According to AM05, ordered BaAl2Si1.5Sn0.5 in P-4m2, tetragonal has a density of states within about 0.2 eV of the Fermi level of 0.370 states/eV per atom.

According to WC, Cs2Rb2BeP2 in R-3m, rhombohedral has a volume of 37.1 Å³/atom.

At the r²SCAN+D3(BJ)-ATM level, La2ScSbTe6 in Cm shows a formation energy of -1.24 eV/atom.

According to DFT (PBEsol), Rb4HgP2 in R-3m, rhombohedral has an elastic constant C13 of 7.70 GPa, an elastic constant C33 of 38.22 GPa, an elastic constant C44 of 5.27 GPa, a Poisson's ratio (Hill average) of 0.294, a longitudinal speed of sound in a polycrystal of 2.667 km/s and a transverse speed of sound in a polycrystal of 1.441 km/s.

At the DFT (r2SCAN) level, Fr2AsCl5 in I4mm, tetragonal ((001) in-plane biaxial strain of -0.75%) shows a lattice constant a of 7.800 Å, a lattice constant c of 9.640 Å, a density of 3.954 g/cm³, a mean distance to the nearest neighbour of 2.723 Å, a shortest distance from Cl to its first shell of neighbours of 2.214 Å and a longest distance from Cl to its first shell of neighbours of 2.504 Å.

According to DFT (PBEsol), In4N3P in Cm, monoclinic has a volume of 17.7 Å³/atom.

At the DFT (PBEsol) level, Ta6NiPt3 in Amm2, orthorhombic ((100) in-plane biaxial strain of +1.5%) shows a lowest optical phonon at the zone centre (negative if imaginary) of -28.24 cm⁻¹.

At the WC level, ZrAuPb in P-6m2, hexagonal (keeping the ZrAuGa lattice) shows a density of states within about 0.4 eV of the Fermi level of 0.572 states/eV per atom.

According to SevenNet-0 (machine-learned potential), AgInTe2O8 in C2/m, monoclinic has a bulk modulus of 24 GPa.

At the DFT (PBEsol) level, HfIr2Ga in I4/mmm, tetragonal shows a phonon-limited resistivity at 300 K of 9.3 μΩ cm.

According to hybrid DFT (HSE06), ZnAu2Al in P4/mmm, tetragonal has an elastic Debye temperature of 181.8 K.

According to DFT (PBEsol), CuNbO3 in C2/m (+0.8% biaxial strain in the (001) plane) has an energy relative to the unstrained cell of 0.475 meV/atom and a mean in-plane stress, positive in tension of 0.693 GPa.